[SCAN] TaNbC2 (C2/m), R-3m-ordered (remark: doubtful: it includes the strain energy of another functional's geometry): ΔE relative to the Cm configuration = -1.444 meV/atom
[DFT-HSE06] La4Pd3Rh (Cm), Cc-ordered (remark: doubtful: it includes the strain energy of another functional's geometry): ΔE relative to the Cm configuration = -3.114 meV/atom
[PBE0] Bi6Se4S2Te3 (P-1) (remark: doubtful: it includes the strain energy of another functional's geometry): ΔE relative to the Cm configuration = -0.108 meV/atom
[DFT-PBEsol] MgZnS2 (Cc): ΔE relative to the Cm configuration = 0.069 meV/atom
[DFT-HSE06] K2SrZn2Se3S (P-1): ΔE relative to the Cm configuration = -10.04 meV/atom
[DFT-r2SCAN] In2AsP (Pmn21): ΔE relative to the Cm configuration = -0.835 meV/atom
[HSE12] HfZr3Si8 (Cm), Imm2-ordered (remark: doubtful: it includes the strain energy of another functional's geometry): ΔE relative to the Cm configuration = 0.021 meV/atom
[vdW-DF3-opt1] ZrTeSe (P1), P1 order with 54% unlike pairs (remark: doubtful: it includes the strain energy of another functional's geometry): ΔE relative to the Cm configuration = 23.37 meV/atom
[sX-LDA] Mg2Cd2ZnS5 (P1), ordered P1 structure with 50% unlike-atom pairs (remark: doubtful: it includes the strain energy of another functional's geometry): ΔE relative to the Cm configuration = 1.745 meV/atom
[r2SCAN50] Al2SSeTe (P1), ordered P1 structure with 62% unlike-atom pairs (remark: doubtful: it includes the strain energy of another functional's geometry): ΔE relative to the Cm configuration = -12.01 meV/atom
[DFT-HSE06] Cu3AsSeS3 (Aem2) (remark: doubtful: it includes the strain energy of another functional's geometry): ΔE relative to the Cm configuration = 0.789 meV/atom
[TM] LiCu2TaSeS3 (Ima2) (remark: doubtful: it includes the strain energy of another functional's geometry): ΔE relative to the Cm configuration = 1.258 meV/atom
[DFT-PBEsol] Li2HgGeS3Se (Cc): ΔE relative to the Cm configuration = 5.073 meV/atom
[BEEF-vdW] Cu2HgGeSe3Te (Aem2) (remark: doubtful: it includes the strain energy of another functional's geometry): ΔE relative to the Cm configuration = 1.102 meV/atom
[HISS] ZrTi3B2 (P1), ordered P1 structure with 41% unlike-atom pairs (remark: doubtful: it includes the strain energy of another functional's geometry): ΔE relative to the Cm configuration = 4.272 meV/atom
[DFT-HSE06] Mg2Y2Rh4SnSi3 (C2/m) (remark: doubtful: it includes the strain energy of another functional's geometry): ΔE relative to the Cm configuration = 9.780 meV/atom